Calculated properties

[HSE06] Ba2CeCu2S5 (C2/m): computed minimum direct band gap = 1.57 eV, computed band gap including spin-orbit coupling = 1.19 eV, computed smallest same-k valence-to-conduction gap with SOC = 1.45 eV
[r2SCAN] CuAl2-type Ta2Ni (I4/mcm): elastic stiffness C11 = 355 GPa, elastic stiffness C12 = 200 GPa, elastic stiffness C13 = 142 GPa, elastic stiffness C33 = 406 GPa, elastic stiffness C44 = 103 GPa, elastic stiffness C66 = 83.3 GPa
[r2SCAN] ZrPdAu (I4mm) (remark: metallic, and in good metals electrons carry most of the heat): K/μ = 2.70, longitudinal acoustic velocity = 4.51 km/s, transverse elastic wave velocity v_t = 2.24 km/s, mean sound velocity v_m = 2.52 km/s, θ_D = 287 K, amorphous limit of the lattice thermal conductivity = 0.73 W/mK
[r2SCAN] zinc pyrophosphate (Zn2P2O7) (C2): energy above the convex hull = 57 meV atom⁻¹, cohesive energy = 4.82 eV/atom, calculated density = 3.22 g/cm3 [measured: Zn2P2O7 (α, C2/c): density 4.1 g/cm³ (directly measured density)]